Computed values

ωB97M-V//r²SCAN+rVV10 predicts that the reaction MoO2Cl2 → MoO2Cl* + Cl* (with one of the surface's O pulled off it and onto the Mo in the product's settled form) on fluorine-functionalized amorphous HfO2 at a coverage of 6.7 F/nm² (1.19 nm² surface unit cell) (remark: r2SCAN+rVV10 missed its lab check on barriers; includes a rearrangement of the surface; one patch of a glass that a learned potential made; the slab has a lower form) has a barrier height measured from the adsorbed state of 0.42 eV.
r²SCAN+rVV10 predicts that the reaction Ru(PhEt)(Et-chd) → Ru(PhEt)* + Et-chd (Ru(PhEt)(Et-chd) = (1-ethyl-1,4-cyclohexadiene)(ethylbenzene)ruthenium) on amorphous MoO3 with an OH density of 4.1 nm⁻², as a model of native Mo oxide (1.46 nm² surface unit cell) (remark: this method missed its lab check on barriers; a lower path may exist; from a constrained structure, not a true saddle; its electronic state is in doubt; one patch of a glass that a learned potential made) has a barrier height measured from the adsorbed state of 1.09 eV and a TS energy relative to separated reactants of -1.24 eV.
r²SCAN+rVV10 predicts that the reaction O-H* + Ru(EtCp)(dmpd) → O-Ru(dmpd)* + EtCpH (Ru(EtCp)(dmpd) = (2,4-dimethylpentadienyl)(ethylcyclopentadienyl)ruthenium) on hydroxylated m-ZrO2(-111) surface (4.5 bridging OH/nm²) (1.33 nm² surface unit cell) (remark: this method missed its lab check on barriers; crowded by its periodic images) has a barrier height measured from the adsorbed state of 1.73 eV and a TS energy relative to separated reactants of 0.68 eV.
rev-vdW-DF2//r²SCAN+rVV10 gives the reaction Hf(MeCp)2Me(OMe) → C14H19HfO* + H* (by C-H scission; Hf(MeCp)2Me(OMe) = methoxo(methyl)bis(methylcyclopentadienyl)hafnium) on NiAl(110) (clean surface) (0.92 nm² surface unit cell) (remark: r2SCAN+rVV10 missed its lab check on barriers) a barrier height measured from the adsorbed state of 1.05 eV and a TS energy relative to separated reactants of 0.00 eV.
HSE06-D3(BJ)//r²SCAN+rVV10 predicts that the reaction Ru(C6H6)(chd·H)* + H2 → Ru(chd·H)(H2)* + C6H6 (with the co-reactant's H-H bond parted) on amorphous WO3 with 4.1 OH per nm² (a model of tungsten's native oxide), carrying the product of O-H* + Ru(C6H6)(chd) → O-Ru(C6H6)(chd·H)* (1.46 nm² surface unit cell) (remark: not checked against measurements; a higher saddle may lie on the way; a lower path may exist; an unconfirmed saddle; one patch of a glass that a learned potential made) has a barrier height measured from the adsorbed state of 0.58 eV and a TS energy relative to separated reactants of 0.48 eV.
rev-vdW-DF2//r²SCAN+rVV10 predicts that the reaction Cl* + Hf(NEtMe)4 → NEtMe* + HfCl(NEtMe)3 (Hf(NEtMe)4 = tetrakis(ethylmethylamido)hafnium) on Si(100)-(2×1):Cl with one Cl per dimer atom (1.18 nm² surface unit cell) (remark: r2SCAN+rVV10 missed its lab check on barriers; a lower path may exist; an electron probably moves on adsorption; crowded by its periodic images) has a barrier height measured from the adsorbed state of 1.34 eV.
HSE06-D3(BJ)//r²SCAN+rVV10 gives the reaction Si-H* + GeCl4 → Si-Cl* + GeHCl3 on Si0.5Ge0.5(100)-(2×1) slab with one H adsorbed on each atom of the surface dimers (1.22 nm² surface unit cell) (remark: r2SCAN+rVV10 missed its lab check on barriers; one random arrangement of the alloy) a barrier height measured from the adsorbed state of 1.33 eV and a TS energy relative to separated reactants of 0.81 eV.
r²SCAN+rVV10 gives the reaction C2H5S2* → C2H4S + SH* at a full inhibitor layer of 1,2-ethanedithiol (bound by ethanedithiol → C2H5S2* + ½ H2; 6.1 per nm²) on bare Cu(111) (1.48 nm² cell) (remark: this method missed its lab check on layers' densities and losses; its electronic state is in doubt) an activation energy of 1.80 eV.
optB88-vdW//r²SCAN+rVV10 gives the reaction N-H* + Ru(tmm)(CO)3 → N-Ru(CO)3(tmm·H)* (Ru(tmm)(CO)3 = tricarbonyl(trimethylenemethane)ruthenium) on NH2-terminated α-cristobalite SiO2(101) (4.9 NH2/nm²) (1.63 nm² surface unit cell) (remark: r2SCAN+rVV10 missed its lab check on barriers; a lower path may exist; the slab has a lower form; the surface is metastable, as it has a lower form) a barrier height measured from the adsorbed state of 1.04 eV and a TS energy relative to separated reactants of 0.35 eV.
rev-vdW-DF2//r²SCAN+rVV10 gives the reaction SiMe2(C2H4CF3)(NMe2) → C7H15F3NSi* + H* (by C-H scission, on the surface's metal atoms; SiMe2(C2H4CF3)(NMe2) = (dimethylamino)dimethyl(3,3,3-trifluoropropyl)silane) on bare TiN(100) (1.16 nm² cell) (remark: r2SCAN+rVV10 missed its lab check on barriers) a barrier height measured from the adsorbed state of 1.53 eV and a TS energy relative to separated reactants of 0.43 eV.
rev-vdW-DF2//r²SCAN+rVV10 gives the reaction MoOF3* + H2 → MoHF3(OH)* on amorphous Al2O3 with 7.2 OH per nm², carrying the product of O-H* + MoOF4 → O-MoOF3* + HF (1.11 nm² cell) (remark: not checked against measurements; a lower path may exist; one patch of a glass that a learned potential made; the slab has a lower form) a barrier height measured from the adsorbed state of 2.11 eV and a TS energy relative to separated reactants of 2.03 eV.
r²SCAN+rVV10 predicts that the reaction N-H* + Hf(NEtMe)4 → N-Hf(NEtMe)3* + HNEtMe (Hf(NEtMe)4 = tetrakis(ethylmethylamido)hafnium) on a-Si3N4 with 4.3 F/nm² and 4.3 NH/nm² (1.16 nm² surface unit cell) (remark: this method missed its lab check on barriers; crowded by its periodic images; its edge-sharing tetrahedra may be unusually reactive; one patch of a glass that a learned potential made; the slab has a lower form) has a barrier height measured from the adsorbed state of 0.68 eV and a TS energy relative to separated reactants of -0.63 eV.